DFT results

Q: What does GGA-PBE give for Ga₈Al₂AsP₃Sb₆ (space group P1)?
A: The mean bond length at the P site for 4-fold coordination is 2.444 Å.